First-principles data

crystal & space group & system & method & remark & defect formation energy [eV] \\
\hline
Mo$_{2}$WTaN$_{4}$ & No. 10 & neutral tantalum monovacancy (V$_{Ta}$), 32-atom cell, from the pure elements & PET-OMat-S (machine-learned potential) & - & 1.76 \\
NbTaAsP & No. 44 & neutral niobium monovacancy (V$_{Nb}$), 36-atom cell, from the pure elements & MACE-MPA-0 (machine-learned potential) & - & 2.56 \\
NiMoTi$_{2}$ & No. 225 & neutral titanium on the nickel site (Ti$_{Ni}$), 32-atom cell, from the pure elements & MACE-MPA-0 (machine-learned potential) & - & 1.13 \\
manganese monoxide & No. 166 & neutral oxygen monovacancy (V$_{O}$), 28-atom cell, O-rich & PBEsol & - & 4.13 \\
RuB2 & Pmmn & neutral B vacancy, 24-atom cell, Ru-rich & PET-MAD-S 1.6 (machine-learned potential) & - & 1.08 \\
WMoSe4 & P-6m2 & neutral Cu interstitial, 24-atom cell, from the pure elements & PET-OMat-S+D3(BJ) (machine-learned potential) & - & 1.53 \\
PtPdSi2 & P21/m & neutral Pd-on-Si antisite (site 2 of 2), under -3% of biaxial strain in the (010) plane (on the ordered crystal's own axes), 32-atom cell, from the pure elements & PBEsol & - & 1.14 \\
GeSi$_{2}$N$_{4}$ & No. 74 & neutral nitrogen monovacancy (V$_{N}$) (next to 2 Ge and 2 Si), 28-atom cell, from the pure elements & PBEsol & - & 4.01 \\
ordered InGa$_{0.5}$Al$_{0.5}$O$_3$ & P$\bar{6}$m2 & neutral O vacancy (V$_\text{O}$) (next to 1 Ga and 3 In), 30-atom cell, from the pure elements & LDA & doubtful: it includes the strain energy of another functional's geometry & 5.01 \\
ZrHf$_{7}$CN$_{7}$ & No. 1 & neutral nitrogen monovacancy (V$_{N}$) (site 1 of 7), 32-atom cell, from the pure elements & PBEsol & doubtful & 3.31 \\
AlGaNAs & No. 160 & neutral gallium monovacancy (V$_{Ga}$), 28-atom cell, from the pure elements & LDA & doubtful: it includes the strain energy of another functional's geometry & 1.35 \\
ordered Ga$_{0.625}$Al$_{0.375}$As & No. 156 & neutral arsenic on the aluminum site (As$_{Al}$) (site 3 of 3), 48-atom cell, from the pure elements & SevenNet-l3i5 (machine-learned potential) & - & 1.39 \\
ThNa$_{2}$F$_{6}$ & No. 189 & neutral thorium on the sodium site (Th$_{Na}$), 27-atom cell, from the pure elements & MACE-MPA-0 (machine-learned potential) & - & 4.26 \\
ordered Mo$_{0.5}$W$_{0.5}$S$_{2}$ & No. 187 & neutral sulfur monovacancy (V$_{S}$) (next to 3 Mo), 24-atom cell, from the pure elements & LDA & doubtful: it includes the strain energy of another functional's geometry & 3.43 \\
GaInSc$_{2}$O$_{6}$ & No. 146 & neutral copper at an interstitial site (Cu$_{i}$), 40-atom cell, from the pure elements & LDA & doubtful: it includes the strain energy of another functional's geometry & 4.00 \\
Al$_{2}$In$_{4}$P$_{3}$Sb$_{3}$ & No. 156 & neutral antimony monovacancy (V$_{Sb}$) (next to 3 Al and 1 In), 36-atom cell, from the pure elements & WC & doubtful: it includes the strain energy of another functional's geometry & 3.21 \\